{"compound": "MnPd₂PtO₆", "space_group": "#65", "method": "r2SCAN", "density of states within about 0.2 eV of the Fermi level [states/eV per atom]": 0.369, "spin polarisation near the Fermi level [%]": -5.77, "largest spin moment on one atom [μB]": 4.145}
{"compound": "HfZrB₄", "space_group": "#51", "system": "(2,2) superlattice", "method": "r2SCAN", "density of states within about 0.4 eV of the Fermi level [states/eV per atom]": 0.092}
{"compound": "Mn3Ni2", "space_group": "Immm", "method": "PBEsol", "remark": "without LO-TO splitting", "top optical phonon [cm-1]": 324}
{"compound": "Y₅LaN₆", "space_group": "#12", "method": "PBEsol", "remark": "without LO-TO splitting", "top optical phonon [cm-1]": 547}
{"compound": "YGaSe3", "space_group": "R3m", "method": "rev-vdW-DF2", "elastic constant C33 [GPa]": 50.20, "elastic constant C44 [GPa]": 17.17, "Poisson's ratio (Hill average)": 0.245}
{"compound": "TaAs₂", "space_group": "#2", "method": "HSE06", "calculated band gap [eV]": 0.00}
{"compound": "yuanjiangite (AuSn)", "system": "(0001) biaxial strain, ε∥ = +2.4%, ε⊥ = 0", "method": "PET-OMat-S (machine-learned potential)", "remark": "without LO-TO splitting", "top optical phonon [cm-1]": 148}
{"compound": "Ba₂SeTe", "space_group": "#123", "method": "TM", "volume [Å³/atom]": 39.5}
{"compound": "LaScIn₂N₄", "space_group": "#12", "system": "constrained to the YScIn₂N₄ lattice", "method": "r2SCAN", "mean distance to the nearest neighbour [Å]": 2.265, "mean distance from the La site to its 6 nearest neighbours [Å]": 2.436}
{"compound": "Nb₄W₃Al", "space_group": "#47", "method": "PBEsol", "lowest optical phonon at the zone centre (negative if imaginary) [cm⁻¹]": 78.04, "electron-phonon coupling constant λ": 0.319, "electrons' mean free path at 300 K [nm]": 8.494}
{"compound": "CoPt₂Ni", "space_group": "#12", "method": "PBEsol", "volume [Å³/atom]": 12.9}
{"compound": "InAl5P3Sb3", "space_group": "P3m1", "method": "HSE06", "calculated smallest direct gap [eV]": 0.304, "hole mass (harmonic mean over directions) [m_e]": 0.237, "shear modulus (Hill average) [GPa]": 37.02, "Young's modulus (Hill average) [GPa]": 93.46, "elastic constant C11 [GPa]": 118.5, "elastic constant C12 [GPa]": 39.18}